Calculated properties

| Compound | Space group | Theory | Remark | Heat of formation [eV per atom] |
|---|---|---|---|---|
| PbHg2SSe2 | Cmc21 | HSE | doubtful: it includes the strain energy of another functional's geometry | -0.3 |
| Ru2As3Bi | Pm, monoclinic | PET-MAD-S 1.6 (machine-learned potential) | - | -0.2 |
| Ni2AgIn2 | P3m1 | GGA-PBEsol | - | -0.1 |
| DyZnAl intermetallic | P-62m, hexagonal | SevenNet-l3i5 (machine-learned potential) | - | -0.5 |
| barium calcium hafnium oxide BaCaHf2O6 | P4/mmm, tetragonal | SevenNet-0 (machine-learned potential) | - | -3.4 |
| TiRuPtZn intermetallic | F-43m, cubic | MACE-MPA-0 (machine-learned potential) | - | -0.6 |
| Re2Mo2S7Te | Pm, monoclinic | rev-vdW-DF2 | doubtful: it includes the strain energy of another functional's geometry | -0.6 |
| Hf3ZrC2Te2 | P3m1 | DFT-LDA | doubtful: it includes the strain energy of another functional's geometry | -1.0 |
| Mg6S5Te | R3, rhombohedral | GGA-PBEsol | - | -1.3 |
| trirutile Bi2MgO6 | - | r²SCAN | - | -1.4 |
| PbHf2ZrO7 | P21/m | MACE-MPA-0 (machine-learned potential) | - | -3.2 |
| cadmium zinc telluride Cd6ZnTe7 | R3m, rhombohedral | vdW-DF2 | doubtful: it includes the strain energy of another functional's geometry | -0.4 |